[r2SCAN+rVV10 with HSE06 band edges] 1L SnSe2 in contact with Co(10-10) (remark: the sheet didn't stay whole; this method failed a lab check: a barrier's change between two contacts, against spectra): electron barrier = 0.427 eV, hole barrier = 1.01 eV
[r2SCAN+rVV10 with HSE06 band edges] tetragonal BaTiO3(110)/CuInS2(101) heterojunction, coincidence cell 2: valence offset (film less substrate) = -2.45 eV, conduction offset (film less substrate) = -0.354 eV
[r2SCAN+rVV10] Fm-3m Al(110) on I-42m Ag2BaGeS4(100): shortest distance across = 2.32 Å, interface dipole = -0.696 eV
[r2SCAN+rVV10] Fm-3m CoSi2(111) on Pnma TlAgTe(001): shortest distance across = 2.53 Å, interface dipole = 0.923 eV
[r2SCAN+rVV10] Ni3C(10-14) on a Cu(111) substrate, coincidence cell 3: work of separation = 3.44 J/m², shortest distance across = 2.22 Å, contact potential = -0.556 eV
[r2SCAN+rVV10] Nb4N5(100) on an AuSn(10-11) substrate: work of separation = 1.82 J/m², shortest distance across = 2.83 Å, contact potential = -1.49 eV
[r2SCAN+rVV10] Pt(111) on a NiPS3(001) substrate: shortest distance across = 2.26 Å, interface dipole = 0.379 eV
[r2SCAN+rVV10] Cu3Au(111)/SnO2-terminated BaSnO3(001) interface (remark: this method failed a lab check: a work of adhesion's change between two substrates): work of separation = 1.48 J/m², work of adhesion (at most twice the metal's surface energy) = 1.48 J/m², contact angle = 95.4 degrees
[r2SCAN+rVV10 with HSE06 band edges] monoclinic Al2O3(100)/CoAsS(100) heterojunction, coincidence cell 2: valence offset (film less substrate) = -1.80 eV, conduction offset (film less substrate) = 3.05 eV
[hybrid DFT (HSE06)] InAl3Sb4 (space group P-43m): complexity factor of the electrons in HSE06 = 1.1, electron mass in HSE06, in the lightest direction = 0.30 mₑ, electron mass in HSE06, in the heaviest direction = 0.30 mₑ, least vertical distance from the electrons' band to the next, near its edge, in HSE06 = 0.22 eV, assured complexity factor of the electrons in HSE06 = 0.7, assured density-of-states mass of the electrons in HSE06 = 0.16 mₑ
[r2SCAN+rVV10] ZnTe(110) on a hexagonal BN(0001) substrate, coincidence cell 2: work of separation = 0.220 J/m², shortest distance across = 3.58 Å, interface dipole = 0.206 eV
[r2SCAN+rVV10 with HSE06 band edges] Ag(111) on BiOCl(001) (matlockite structure): electron barrier = -0.0587 eV
[DFT (r2SCAN)] rhombohedral Cd2HgO3 (space group R-3m): formation energy = -0.98 eV per atom
[HSE06 with spin–orbit coupling] GaSb/In0.875Al0.125As0.8125Sb0.1875, (001) orientation, at the in-plane lattice constant of GaSb: electron barrier from the first layer into the second = -0.706 eV, hole barrier from the first layer into the second = 0.478 eV, theoretical first layer's gap = 0.589 eV, theoretical second layer's gap = 0.362 eV
[DFT (r2SCAN)] amorphous SiO2/HfO2 with an oxide layer of 75% La and 25% Ba (remark: a learned potential made the glass): threshold shift = -0.888 V, added thickness = 2.96 Å, energy per cation from its crystalline oxide = -0.771 eV
[r2SCAN+rVV10] SrCeN2(10-14) on an AlN(11-20) substrate: work of separation = 2.80 J/m², shortest distance across = 1.97 Å, interface dipole = -3.20 eV
[r2SCAN+rVV10] Ti(0001) on a SrS(100) substrate, coincidence cell 2: shortest distance across = 2.55 Å, interface dipole = 2.77 eV
[r2SCAN+rVV10] ZnGeN2(010) on a CdP2(100) substrate: work of separation = 1.39 J/m², shortest distance across = 1.71 Å, interface dipole = 0.633 eV
[HSE06 with r2SCAN's spin-orbit shift] Ca(OH)2/BiBrTe vdW heterojunction: theoretical lower sheet's gap = 1.41 eV, theoretical upper sheet's gap = 5.13 eV
[r2SCAN+rVV10] monolayer WSSe (S side down) on HfTe2: unrelaxed work of separation = 0.262 J/m², spacing = 3.52 Å, work function of the contact = 4.88 eV, change of vacuum level on adding the sheet = -0.709 eV
[DFT (r2SCAN)] W3Pt on amorphous ZrO2 (remark: a learned potential made the glass): work function of the parted electrode = 4.39 eV, unrelaxed work of separation = 2.99 J/m²
[r2SCAN+rVV10] PtSn(10-11) on a MgPd(100) substrate: work of separation = 2.89 J/m², shortest distance across = 2.60 Å, contact potential = 0.259 eV
[r2SCAN+rVV10 with HSE06 band edges] Si(100)/CaPtF6(11-20) heterojunction: valence offset (film less substrate) = 3.47 eV, conduction offset (film less substrate) = -0.0605 eV
[r2SCAN+rVV10] BaZrN2(001) on a FeSe2(101) substrate: work of separation = 0.620 J/m², shortest distance across = 3.36 Å, interface dipole = -2.12 eV